Relaxed structures from a DFT study of Ru at the coherent interface of Rh(111) with Ru(0001)

They can include metastable forms and reference structures, such as a clean host or a free molecule. Learned potentials proposed many of the starting structures, and made any amorphous part.

A periodic cell (Rh83Ru49), relaxed in r2SCAN with the first 24 atoms held:
132
Lattice="8.0618 4.6545 0 -8.0618 4.6545 0 1.3436 -0.7757 23.9322" pbc="T T T"
Ru -1.354 2.332 19.419
Ru 1.334 2.332 19.419
Ru 4.021 2.332 19.419
Ru -5.385 4.658 19.419
Ru -2.697 4.659 19.419
Ru -0.01 4.659 19.419
Ru 2.677 4.659 19.419
Ru 5.365 4.659 19.419
Ru 8.052 4.659 19.419
Ru -1.354 6.986 19.419
Ru 1.334 6.986 19.419
Ru 4.021 6.986 19.419
Rh -0.01 1.556 21.583
Rh 2.678 1.556 21.583
Rh -6.728 3.884 21.583
Rh -4.041 3.883 21.583
Rh -1.354 3.883 21.583
Rh 1.334 3.883 21.583
Rh 4.021 3.883 21.583
Rh 6.708 3.884 21.583
Rh -2.697 6.21 21.583
Rh -0.01 6.21 21.583
Rh 2.677 6.21 21.583
Rh 5.365 6.21 21.583
Rh 1.333 0.778 2.076
Rh -2.698 3.106 2.075
Rh -0.011 3.105 2.075
Rh 2.676 3.106 2.074
Rh 5.364 3.106 2.074
Rh -4.042 5.433 2.074
Rh -1.354 5.434 2.075
Rh 1.333 5.433 2.074
Rh 4.02 5.433 2.075
Rh 6.708 5.433 2.075
Rh -0.011 7.76 2.074
Rh 2.677 7.76 2.074
Rh -1.355 2.331 4.27
Rh 1.332 2.331 4.268
Rh 4.02 2.331 4.269
Rh -5.386 4.658 4.267
Rh -2.698 4.657 4.268
Rh -0.011 4.657 4.268
Rh 2.677 4.658 4.267
Rh 5.364 4.658 4.268
Rh 8.05 4.658 4.268
Rh -1.355 6.984 4.267
Rh 1.333 6.985 4.269
Rh 4.02 6.986 4.268
Rh -2.697 1.557 6.465
Rh -0.012 1.557 6.465
Rh 2.675 1.557 6.462
Rh -4.044 3.884 6.458
Rh -1.355 3.882 6.465
Rh 1.335 3.884 6.458
Rh 4.021 3.884 6.462
Rh 6.707 3.882 6.458
Rh -2.698 6.21 6.462
Rh -0.011 6.21 6.462
Rh 2.677 6.211 6.462
Rh 1.332 8.538 6.462
Rh -1.354 0.784 8.665
Rh 1.336 0.776 8.651
Rh -2.692 3.102 8.665
Rh -0.016 3.102 8.665
Rh 2.677 3.104 8.654
Rh 5.364 3.106 8.654
Rh -4.04 5.432 8.654
Rh -1.354 5.436 8.652
Rh 1.333 5.432 8.654
Rh 4.017 5.431 8.651
Rh -0.01 7.76 8.654
Rh 2.678 7.759 8.654
Rh -0.02 0.016 10.884
Rh -4.027 2.332 10.884
Ru -1.355 2.33 10.9
Rh 1.317 2.332 10.884
Rh 4.019 2.33 10.883
Rh -2.692 4.644 10.884
Rh -0.018 4.644 10.884
Rh -5.387 4.658 10.884
Rh 2.676 4.658 10.883
Rh 5.372 4.67 10.884
Rh -1.355 6.984 10.884
Rh 1.333 6.985 10.884
Ru -2.696 1.559 13.04
Ru -0.009 1.559 13.04
Ru 2.678 1.559 13.048
Ru -6.726 3.888 13.048
Ru -1.352 3.887 13.04
Ru 4.022 3.888 13.048
Ru -2.695 6.214 13.048
Ru -0.01 6.214 13.048
Ru 2.679 6.213 13.048
Ru -4.042 3.889 13.052
Ru 1.337 3.888 13.052
Ru 6.709 3.884 13.052
Ru -4.04 2.334 15.163
Ru -1.353 2.332 15.161
Ru 1.334 2.334 15.164
Ru 4.021 2.332 15.165
Ru -5.385 4.66 15.166
Ru -2.698 4.658 15.163
Ru -0.009 4.659 15.163
Ru 2.679 4.66 15.166
Ru 5.366 4.659 15.164
Ru 8.051 4.659 15.164
Ru -1.353 6.985 15.166
Ru 1.334 6.987 15.165
Ru -2.696 1.56 17.303
Ru -0.009 1.56 17.303
Ru 2.678 1.559 17.304
Ru -6.727 3.887 17.304
Ru -4.039 3.886 17.306
Ru -1.352 3.886 17.303
Ru 1.334 3.886 17.306
Ru 4.022 3.887 17.304
Ru 6.709 3.887 17.306
Ru -2.696 6.213 17.304
Ru -0.009 6.214 17.304
Ru 2.679 6.214 17.304
Rh 1.333 0.781 23.815
Rh 4.02 0.781 23.815
Rh -5.386 3.108 23.815
Rh -2.698 3.108 23.815
Rh -0.011 3.108 23.815
Rh 2.676 3.108 23.814
Rh 5.363 3.108 23.815
Rh 8.051 3.109 23.815
Rh -1.355 5.436 23.815
Rh 1.332 5.436 23.815
Rh 4.02 5.436 23.815
Rh 6.707 5.436 23.815

A periodic cell (Rh83Ru49), relaxed in r2SCAN with the first 24 atoms held:
132
Lattice="8.0618 4.6545 0 -8.0618 4.6545 0 1.3436 -0.7757 23.9322" pbc="T T T"
Ru -1.354 2.332 19.419
Ru 1.334 2.332 19.419
Ru 4.021 2.332 19.419
Ru -5.385 4.658 19.419
Ru -2.697 4.659 19.419
Ru -0.01 4.659 19.419
Ru 2.677 4.659 19.419
Ru 5.365 4.659 19.419
Ru 8.052 4.659 19.419
Ru -1.354 6.986 19.419
Ru 1.334 6.986 19.419
Ru 4.021 6.986 19.419
Rh -0.01 1.556 21.583
Rh 2.678 1.556 21.583
Rh -6.728 3.884 21.583
Rh -4.041 3.883 21.583
Rh -1.354 3.883 21.583
Rh 1.334 3.883 21.583
Rh 4.021 3.883 21.583
Rh 6.708 3.884 21.583
Rh -2.697 6.21 21.583
Rh -0.01 6.21 21.583
Rh 2.677 6.21 21.583
Rh 5.365 6.21 21.583
Rh 1.331 0.78 2.071
Rh -2.698 3.106 2.076
Rh -0.011 3.107 2.075
Rh 2.676 3.106 2.075
Rh 5.364 3.104 2.072
Rh -4.042 5.433 2.075
Rh -1.354 5.433 2.074
Rh 1.334 5.435 2.071
Rh 4.021 5.434 2.074
Rh 6.707 5.434 2.075
Rh -0.011 7.761 2.075
Rh 2.677 7.761 2.075
Rh -1.356 2.332 4.27
Rh 1.332 2.332 4.268
Rh 4.02 2.331 4.269
Rh -5.388 4.66 4.263
Rh -2.699 4.658 4.27
Rh -0.009 4.66 4.263
Rh 2.676 4.659 4.269
Rh 5.363 4.656 4.263
Rh 8.05 4.659 4.269
Rh -1.355 6.986 4.268
Rh 1.333 6.986 4.268
Rh 4.02 6.987 4.27
Rh -2.699 1.566 6.474
Rh -0.007 1.555 6.459
Rh 2.677 1.556 6.463
Rh -6.728 3.884 6.463
Rh -4.035 3.881 6.474
Rh -1.362 3.88 6.474
Rh 1.33 3.884 6.463
Rh 4.02 3.886 6.462
Rh 6.707 3.886 6.463
Rh -2.698 6.217 6.459
Rh -0.013 6.211 6.463
Rh 2.671 6.209 6.459
Ru -2.698 3.107 8.64
Rh -1.361 0.791 8.652
Rh 1.333 0.779 8.652
Rh -5.371 3.106 8.653
Rh -0.025 3.106 8.653
Rh 2.677 3.106 8.652
Rh 5.364 3.107 8.652
Rh -4.035 5.422 8.653
Rh -1.361 5.422 8.653
Rh 1.333 5.434 8.652
Rh 4.027 5.446 8.652
Rh -0.011 7.761 8.653
Rh -4.035 2.336 10.873
Rh -1.363 2.336 10.873
Rh 1.331 2.332 10.882
Rh 4.02 2.33 10.882
Rh -2.699 4.649 10.872
Rh -5.39 4.661 10.885
Rh -0.008 4.661 10.885
Rh 2.676 4.659 10.882
Rh 5.363 4.654 10.884
Rh 8.049 4.66 10.882
Rh -1.356 6.985 10.882
Rh 1.333 6.986 10.882
Ru -2.696 1.56 13.047
Ru 2.679 1.56 13.048
Ru -6.727 3.887 13.048
Ru -4.04 3.887 13.047
Ru -1.353 3.887 13.047
Ru 1.334 3.887 13.048
Ru 4.021 3.888 13.048
Ru 6.71 3.888 13.048
Ru -0.01 6.215 13.048
Ru -0.008 1.559 13.055
Ru -2.696 6.216 13.054
Ru 2.677 6.214 13.055
Ru -0.01 0.005 15.164
Ru -4.041 2.333 15.163
Ru -1.353 2.333 15.163
Ru 1.334 2.333 15.164
Ru 4.021 2.333 15.164
Ru -5.385 4.66 15.165
Ru -2.697 4.66 15.163
Ru -0.01 4.66 15.165
Ru 2.677 4.66 15.164
Ru 5.364 4.66 15.165
Ru -1.353 6.987 15.164
Ru 1.333 6.987 15.164
Ru -2.696 1.56 17.303
Ru -0.009 1.56 17.304
Ru 2.679 1.56 17.303
Ru -6.727 3.887 17.303
Ru -4.039 3.886 17.303
Ru -1.353 3.887 17.303
Ru 1.335 3.886 17.303
Ru 4.022 3.887 17.303
Ru 6.709 3.887 17.303
Ru -2.696 6.214 17.304
Ru -0.009 6.214 17.303
Ru 2.678 6.214 17.304
Rh -1.355 0.782 23.815
Rh 1.333 0.782 23.816
Rh 4.02 0.782 23.814
Rh -5.386 3.109 23.814
Rh -2.699 3.109 23.815
Rh -0.011 3.109 23.815
Rh 2.676 3.109 23.814
Rh 5.363 3.109 23.814
Rh 8.051 3.109 23.814
Rh -1.355 5.437 23.816
Rh 1.332 5.436 23.814
Rh 4.019 5.436 23.816

A slab (Rh83Ru49), relaxed in r2SCAN with the first 24 atoms held:
132
Lattice="8.0618 4.6545 0 -8.0618 4.6545 0 0 0 34.64" pbc="T T F"
Ru -0.002 0.003 12.831
Ru -4.033 2.33 12.831
Ru -1.346 2.33 12.831
Ru 1.341 2.33 12.831
Ru 4.029 2.33 12.831
Ru -5.377 4.657 12.831
Ru -2.689 4.657 12.831
Ru -0.002 4.657 12.831
Ru 2.685 4.657 12.831
Ru 5.372 4.657 12.831
Ru -1.346 6.984 12.831
Ru 1.341 6.984 12.831
Rh -2.69 1.555 14.995
Rh -0.002 1.554 14.995
Rh 2.685 1.555 14.995
Rh -6.721 3.882 14.995
Rh -4.033 3.881 14.995
Rh -1.346 3.881 14.995
Rh 1.341 3.881 14.995
Rh 4.029 3.881 14.995
Rh 6.716 3.882 14.995
Rh -2.689 6.209 14.995
Rh -0.002 6.209 14.995
Rh 2.685 6.209 14.995
Ru -2.688 1.555 6.505
Ru 0 1.555 6.505
Ru 2.687 1.555 6.505
Ru -6.718 3.882 6.505
Ru -4.031 3.882 6.505
Ru -1.344 3.882 6.505
Ru 1.343 3.882 6.505
Ru 4.031 3.882 6.505
Ru 6.718 3.882 6.505
Ru -2.688 6.21 6.505
Ru 0 6.21 6.505
Ru 2.687 6.21 6.505
Ru -0.001 0.003 8.566
Ru -4.032 2.33 8.566
Ru -1.345 2.33 8.565
Ru 1.342 2.33 8.565
Ru 4.03 2.33 8.565
Ru -5.376 4.658 8.566
Ru -2.689 4.658 8.566
Ru -0.001 4.658 8.566
Ru 2.686 4.658 8.565
Ru 5.373 4.658 8.566
Ru -1.345 6.985 8.565
Ru 1.342 6.985 8.565
Ru -2.69 1.554 10.712
Ru -0.003 1.554 10.712
Ru 2.684 1.554 10.712
Ru -6.721 3.881 10.712
Ru -4.034 3.881 10.712
Ru -1.346 3.881 10.712
Ru 1.341 3.881 10.712
Ru 4.028 3.881 10.712
Ru 6.715 3.881 10.712
Ru -2.69 6.208 10.712
Ru -0.003 6.208 10.712
Ru 2.684 6.208 10.712
Rh -1.346 0.778 17.224
Rh 1.342 0.778 17.225
Rh -5.377 3.106 17.223
Rh -2.69 3.105 17.224
Rh -0.003 3.105 17.224
Rh 2.685 3.106 17.223
Rh 5.372 3.105 17.223
Rh -4.034 5.433 17.223
Rh -1.346 5.433 17.225
Rh 1.341 5.433 17.223
Rh 4.028 5.432 17.225
Rh -0.003 7.76 17.223
Rh -0.005 0.002 19.416
Rh -4.034 2.329 19.416
Rh -1.348 2.329 19.418
Rh 1.339 2.329 19.416
Rh 4.027 2.329 19.417
Rh -5.38 4.656 19.415
Rh -2.691 4.655 19.416
Rh -0.005 4.655 19.416
Rh 2.684 4.656 19.415
Rh 5.371 4.657 19.416
Rh -1.348 6.982 19.415
Rh 1.339 6.983 19.417
Rh -0.006 1.553 21.615
Rh 2.682 1.552 21.612
Rh -4.04 3.882 21.604
Rh -1.349 3.878 21.615
Rh 1.342 3.881 21.604
Rh 4.026 3.88 21.612
Rh 6.713 3.875 21.604
Rh -2.692 6.207 21.612
Rh -0.006 6.207 21.612
Rh 2.682 6.207 21.612
Rh 5.37 6.207 21.615
Rh 1.338 8.534 21.612
Rh -1.35 0.787 23.826
Rh 1.34 0.774 23.814
Rh -2.685 3.098 23.826
Rh -0.016 3.098 23.827
Rh 2.679 3.103 23.817
Rh 5.369 3.105 23.816
Rh -4.036 5.429 23.817
Rh -1.35 5.434 23.814
Rh 1.336 5.429 23.817
Rh 4.021 5.428 23.814
Rh -0.007 7.76 23.817
Rh 2.683 7.757 23.816
Rh -0.013 0.013 25.991
Rh -4.023 2.327 25.991
Ru -1.35 2.328 26.02
Rh 1.324 2.327 25.991
Rh 4.025 2.328 25.99
Rh -2.686 4.643 25.991
Rh -0.014 4.644 25.991
Rh -5.379 4.654 25.992
Rh 2.68 4.654 25.992
Rh 5.375 4.667 25.991
Rh -1.35 6.984 25.992
Rh 1.337 6.982 25.99
Rh 2.682 1.547 28.142
Rh -2.686 1.556 28.141
Rh -0.019 1.556 28.141
Rh -4.044 3.879 28.15
Rh -1.352 3.866 28.141
Rh 1.338 3.879 28.149
Rh 4.018 3.876 28.141
Rh 6.709 3.873 28.15
Rh -2.696 6.209 28.142
Rh -0.01 6.209 28.142
Rh 2.675 6.202 28.141
Rh 1.338 8.53 28.142

A slab (Rh83Ru49), relaxed in r2SCAN with the first 24 atoms held:
132
Lattice="8.0618 4.6545 0 -8.0618 4.6545 0 0 0 34.64" pbc="T T F"
Ru -0.002 0.003 12.831
Ru -4.033 2.33 12.831
Ru -1.346 2.33 12.831
Ru 1.341 2.33 12.831
Ru 4.029 2.33 12.831
Ru -5.377 4.657 12.831
Ru -2.689 4.657 12.831
Ru -0.002 4.657 12.831
Ru 2.685 4.657 12.831
Ru 5.372 4.657 12.831
Ru -1.346 6.984 12.831
Ru 1.341 6.984 12.831
Rh -2.69 1.555 14.995
Rh -0.002 1.554 14.995
Rh 2.685 1.555 14.995
Rh -6.721 3.882 14.995
Rh -4.033 3.881 14.995
Rh -1.346 3.881 14.995
Rh 1.341 3.881 14.995
Rh 4.029 3.881 14.995
Rh 6.716 3.882 14.995
Rh -2.689 6.209 14.995
Rh -0.002 6.209 14.995
Rh 2.685 6.209 14.995
Ru -2.688 1.555 6.505
Ru -0.001 1.556 6.505
Ru 2.687 1.555 6.505
Ru -6.719 3.883 6.505
Ru -4.032 3.883 6.505
Ru -1.344 3.883 6.505
Ru 1.343 3.883 6.505
Ru 4.03 3.883 6.505
Ru 6.718 3.883 6.505
Ru -2.688 6.21 6.505
Ru 0 6.21 6.505
Ru 2.687 6.21 6.505
Ru -0.001 0.003 8.565
Ru -4.032 2.331 8.565
Ru -1.345 2.33 8.566
Ru 1.342 2.33 8.565
Ru 4.029 2.331 8.566
Ru -5.376 4.658 8.566
Ru -2.689 4.658 8.565
Ru -0.001 4.658 8.565
Ru 2.686 4.658 8.565
Ru 5.373 4.658 8.565
Ru -1.345 6.985 8.565
Ru 1.342 6.985 8.566
Ru -2.69 1.554 10.712
Ru -0.003 1.554 10.712
Ru 2.684 1.554 10.712
Ru -6.721 3.881 10.712
Ru -4.034 3.881 10.712
Ru -1.347 3.881 10.712
Ru 1.341 3.881 10.711
Ru 4.028 3.881 10.711
Ru 6.715 3.881 10.712
Ru -2.69 6.208 10.712
Ru -0.003 6.208 10.711
Ru 2.684 6.208 10.712
Rh -1.345 0.777 17.225
Rh 1.342 0.777 17.225
Rh -5.376 3.104 17.224
Rh -2.689 3.104 17.224
Rh -0.002 3.104 17.225
Rh 2.685 3.104 17.224
Rh 5.373 3.104 17.224
Rh -4.033 5.431 17.224
Rh -1.345 5.431 17.224
Rh 1.342 5.431 17.224
Rh 4.029 5.431 17.224
Rh -0.002 7.759 17.224
Rh -1.346 2.326 19.418
Rh 1.341 2.326 19.418
Rh 4.028 2.326 19.416
Rh -5.377 4.653 19.418
Rh -2.69 4.653 19.416
Rh -0.003 4.654 19.418
Rh 2.685 4.653 19.416
Rh 5.372 4.653 19.418
Rh 8.059 4.654 19.418
Rh -1.346 6.981 19.416
Rh 1.341 6.981 19.416
Rh 4.028 6.981 19.416
Rh -0.003 1.549 21.613
Rh 2.684 1.55 21.613
Rh -4.037 3.878 21.607
Rh -1.347 3.876 21.613
Rh 1.341 3.876 21.613
Rh 4.031 3.878 21.607
Rh -2.69 6.203 21.611
Rh -0.003 6.2 21.607
Rh 2.684 6.203 21.611
Rh 5.372 6.204 21.613
Rh -1.346 8.53 21.613
Rh 1.34 8.53 21.613
Rh -2.694 3.1 23.811
Rh -0.004 3.098 23.82
Rh 2.686 3.1 23.811
Rh -6.722 5.426 23.82
Rh -4.036 5.426 23.816
Rh -1.347 5.425 23.816
Rh 1.34 5.425 23.816
Rh 4.028 5.426 23.816
Rh 6.715 5.426 23.82
Rh -0.004 7.75 23.811
Rh -2.69 7.754 23.816
Rh 2.683 7.754 23.816
Rh -1.345 2.322 26.009
Rh 1.339 2.321 26.009
Rh -5.371 4.646 25.997
Rh 5.365 4.646 25.997
Rh -2.688 4.651 25.995
Rh -0.003 4.658 25.997
Rh 2.683 4.65 25.995
Rh 8.059 4.652 26.009
Rh -4.034 6.976 25.995
Rh -1.348 6.978 25.995
Rh 1.342 6.978 25.995
Rh 4.028 6.976 25.995
Ru -0.004 1.545 28.082
Rh -4.034 3.872 28.149
Rh 4.024 3.871 28.149
Rh -0.005 6.202 28.149
Rh -2.674 1.544 28.154
Rh 2.663 1.543 28.154
Rh -6.731 3.888 28.154
Rh -1.339 3.858 28.154
Rh 1.327 3.857 28.154
Rh 6.721 3.889 28.154
Rh -2.692 6.2 28.151
Rh 2.682 6.199 28.151

A slab (Rh84Ru49), relaxed in r2SCAN with the first 24 atoms held:
133
Lattice="8.0618 4.6545 0 -8.0618 4.6545 0 0 0 34.64" pbc="T T F"
Ru -0.002 0.003 12.831
Ru -4.033 2.33 12.831
Ru -1.346 2.33 12.831
Ru 1.341 2.33 12.831
Ru 4.029 2.33 12.831
Ru -5.377 4.657 12.831
Ru -2.689 4.657 12.831
Ru -0.002 4.657 12.831
Ru 2.685 4.657 12.831
Ru 5.372 4.657 12.831
Ru -1.346 6.984 12.831
Ru 1.341 6.984 12.831
Rh -2.69 1.555 14.995
Rh -0.002 1.554 14.995
Rh 2.685 1.555 14.995
Rh -6.721 3.882 14.995
Rh -4.033 3.881 14.995
Rh -1.346 3.881 14.995
Rh 1.341 3.881 14.995
Rh 4.029 3.881 14.995
Rh 6.716 3.882 14.995
Rh -2.689 6.209 14.995
Rh -0.002 6.209 14.995
Rh 2.685 6.209 14.995
Ru 8.057 4.655 4.781
Ru 0 1.695 6.431
Ru -6.598 3.813 6.431
Ru 6.592 3.809 6.431
Ru -2.7 1.563 6.505
Ru 2.7 1.563 6.506
Ru -4.042 3.857 6.504
Ru -1.322 3.887 6.503
Ru 1.316 3.886 6.504
Ru 4.036 3.857 6.504
Ru -2.706 6.227 6.504
Ru 0 6.196 6.505
Ru 2.702 6.227 6.503
Ru -0.002 0.003 8.559
Ru -4.033 2.329 8.57
Ru -1.344 2.332 8.571
Ru 1.342 2.333 8.572
Ru 4.03 2.331 8.572
Ru -5.374 4.656 8.572
Ru -2.689 4.658 8.574
Ru -0.002 4.658 8.57
Ru 2.686 4.657 8.574
Ru 5.371 4.656 8.571
Ru -1.348 6.984 8.571
Ru 1.344 6.984 8.571
Ru -2.687 1.551 10.723
Ru -0.004 1.555 10.699
Ru 2.68 1.551 10.723
Ru -6.72 3.88 10.699
Ru -4.035 3.881 10.711
Ru -1.347 3.879 10.712
Ru 1.339 3.88 10.711
Ru 4.029 3.881 10.712
Ru 6.713 3.88 10.698
Ru -2.69 6.209 10.712
Ru -0.003 6.212 10.723
Ru 2.683 6.209 10.712
Rh -1.346 0.779 17.226
Rh 1.341 0.778 17.226
Rh -5.376 3.106 17.225
Rh -2.689 3.106 17.225
Rh -0.002 3.106 17.225
Rh 2.685 3.106 17.225
Rh 5.372 3.106 17.226
Rh -4.033 5.433 17.225
Rh -1.346 5.433 17.225
Rh 1.342 5.433 17.225
Rh 4.029 5.433 17.225
Rh -0.002 7.76 17.226
Rh -0.004 0.002 19.419
Rh -4.035 2.329 19.419
Rh -1.348 2.329 19.419
Rh 1.34 2.329 19.419
Rh 4.027 2.329 19.419
Rh -5.378 4.656 19.419
Rh -2.691 4.656 19.419
Rh -0.004 4.656 19.419
Rh 2.683 4.656 19.419
Rh 5.37 4.656 19.419
Rh -1.348 6.983 19.419
Rh 1.34 6.983 19.419
Rh -0.005 1.552 21.614
Rh 2.682 1.552 21.614
Rh -4.036 3.88 21.614
Rh -1.348 3.88 21.614
Rh 1.339 3.88 21.614
Rh 4.026 3.88 21.614
Rh 6.713 3.88 21.614
Rh -2.692 6.207 21.614
Rh -0.005 6.207 21.614
Rh 2.682 6.207 21.614
Rh 5.37 6.207 21.614
Rh 1.339 8.534 21.614
Rh 1.338 0.776 23.82
Rh -2.693 3.103 23.82
Rh -0.006 3.104 23.82
Rh 2.681 3.103 23.82
Rh 5.368 3.103 23.82
Rh -4.037 5.431 23.82
Rh -1.35 5.431 23.82
Rh 1.338 5.431 23.82
Rh 4.025 5.431 23.82
Rh 6.712 5.431 23.82
Rh -0.006 7.758 23.82
Rh 2.681 7.758 23.82
Rh -1.349 2.328 25.998
Rh 1.338 2.328 25.998
Rh 4.025 2.328 25.998
Rh -5.38 4.655 25.998
Rh -2.693 4.655 25.998
Rh -0.005 4.655 25.998
Rh 2.682 4.655 25.998
Rh 5.369 4.655 25.998
Rh 8.056 4.655 25.997
Rh -1.349 6.983 25.998
Rh 1.338 6.983 25.998
Rh 4.026 6.983 25.998
Rh -0.009 1.551 28.151
Rh 2.679 1.551 28.151
Rh -4.04 3.878 28.151
Rh -1.352 3.878 28.151
Rh 1.335 3.878 28.151
Rh 4.022 3.878 28.151
Rh 6.71 3.878 28.151
Rh -2.696 6.205 28.151
Rh -0.009 6.205 28.151
Rh 2.679 6.205 28.151
Rh 5.366 6.205 28.151
Rh 1.335 8.532 28.151
